DFT results

| Crystal | Space group | System | Method | Remark | Result |
|---|---|---|---|---|---|
| clean, distorted cubic TaN(100) surface | - | C atom (in C3H9Si; bonded to 3 H and Si; C-Si 1.92 Å) of reacted SiMe3Cl (split into C3H9Si (on Ta) and Cl (on Ta)), surface concentration Γ = 0.65 nm⁻² | RPBE ΔSCF on r2SCAN+rVV10 geometries | not checked against measurements; the thin slab distorts; the surface is metastable, as it has a lower form; the slab is probably too thin, so it may be 0.4 eV off; other products may be lower | core-level C 1s binding-energy shift (relative to C bonded to 3 H and Si in gaseous SiMe3Cl, after adding the adsorbate-free surface's work function) -2.59 eV |
| single NO molecule on a pristine freestanding hexagonal SiO2 bilayer | - | - | transition-state theory on rev-vdW-DF2 on r2SCAN+rVV10 geometries | not checked against measurements; rough, by a factor of ten or more; no tunnelling | log10 of the rate of crossing the barrier through the sheet in s⁻¹ (per opening, from the gas at 1 bar, 25 °C) -4.9; log10 of the rate of crossing the barrier through the sheet in s⁻¹ (per opening, from the gas at 1 bar, 400 °C) 0.6 |
| monoclinic ZrO2 | P21/c | vacancy of O, on the O site with 4 Zr neighbours at a mean 2.21 Å, net spin 0 μB at charge 0 and 1 μB at charge -1 | HSE | such energies were too low in their lab check | vertical photoionization energy (electron release from charge -1) 0.99 eV |
| an O vacancy near the interface of amorphous Al2O3 on bixbyite In2O3(001) | - | 1.9 Å into the amorphous Al2O3 from interface 2, at a site bonded to 3 Al | HSE | one site in one model; a lower structure may be missing; this method missed its lab check | effective correlation energy U (charge +1) -1.26 eV |
| the gas-phase dissociative ionization e⁻ + WSCl3 → WSCl2⁺ + Cl + 2 e⁻ | - | - | r2SCAN-D4//ωB97X-D3(BJ) | not checked against measurements | thermochemical threshold energy at 0 K 12.12 eV |
| Al2 Li1 Rh1 | Fm-3m | orientation-averaged, single crystal, diffuse surface scattering (p = 0) | r2SCAN + a Boltzmann size-effect model | not checked against measurements; its bulk resistivity comes from a calculation that missed its lab check | thin-film resistivity at 295 K (5 nm thick) 16.5 μΩ cm; thin-film resistivity at 295 K (10 nm thick) 12.6 μΩ cm; thin-film resistivity at 295 K (20 nm thick) 10.5 μΩ cm; thin-film resistivity at 295 K (50 nm thick) 9.29 μΩ cm |
| clean (0001) surface of ruthenium | - | reaction HfCl4 → HfCl3* + Cl* at a full inhibitor layer of butanethiol (bound by BuSH → C4H9S* + ½ H2; 5.7 per nm²), 1.57 nm² supercell, gas pressure 10 Pa | transition-state theory on r2SCAN+rVV10 | not checked against measurements; from a constrained structure, not a true saddle; the inhibitors move aside, over an unknown barrier; the top may be a constrained point on the way into the layer; with estimated vibrations | Arrhenius activation energy of the reaction from the adsorbed state (250 °C) 2.00 eV; log10 of the prefactor of the reaction from the adsorbed state in s⁻¹ (250 °C) 12.1; log10 of the rate constant of the reaction from the adsorbed state in s⁻¹ (250 °C) -7.2; log10 of the reverse rate constant in s⁻¹ (250 °C) 4.7; log10 of the forward rate per site in s⁻¹, ignoring the reverse reaction (250 °C) -17.0 |
| diamond-cubic Ge | - | As in an interstitial position | r²SCAN | - | Bader charge of the As atom (defect charge +1) -0.34 e; Bader charge of the As atom (defect charge 0) -0.40 e; Bader charge of the As atom (defect charge -1) -0.55 e |
| I in place of one W atom 2.2 Å below the W(110) surface | - | - | rev-vdW-DF2 | - | height of I above the clean surface's top atoms -2.09 Å; displacement of I from the lattice site 0.08 Å; distance from I to the nearest W 2.74 Å; Bader charge of I -0.40 e; largest displacement of a host atom 0.13 Å |
| gas-phase reaction AsH2(SH)⁻ → AsH(SH)⁻ + H | - | - | ωB97M-V//ωB97X-D3(BJ) | not checked against measurements | dissociation energy at 0 K 1.79 eV |
| low-density amorphous InGaZnO4 (4.75 g/cm³) | - | Zn atom (bonded to 4 O; 2.79 Å from the defect) at interstitial H (charge +1; as a hydroxyl; nearest metals Zn at 2.5 Å, In at 2.6 Å, Ga at 2.6 Å, Zn at 2.6 Å and Zn at 2.8 Å) | r²SCAN | such values missed their lab check; a learned potential made the glass; includes a lasting rearrangement of the glass; the sign means little, as η is near 1 | quadrupole coupling C_Q of ⁶⁷Zn 34.8 MHz; field-gradient asymmetry η 0.96 |
| Si0.5Ge0.5(100)-(2×1), with one H on each dimer atom | - | C atom (in C2H5O; bonded to 2 H, O and C) of reacted MeCHO (turned into C2H5O (with H from the slab, on Si)), coverage 0.82 per nm² | r2SCAN ΔSCF on r2SCAN+rVV10 geometries | one random arrangement of the alloy; other products may be lower | core-level C 1s binding energy (from the vacuum level of the adsorbate-free surface, calibrated to one measured line) 290.87 eV |